DFT results

HSE run on monoclinic HfO2 (P21/c), F–La defect pair (F_i–La_Hf) finished: total magnetic moment in charge state -2 = 0 Bohr magnetons